{"formula": "RuZnP", "sg": "Pnma", "xc": "r2SCAN meta-GGA", "partial DOS of Ru 4d states at E_F per eV and Ru atom": 0.52, "partial DOS of Zn 3d states at E_F per eV and Zn atom": 0.009, "partial DOS of P 3p states at E_F per eV and P atom": 0.22}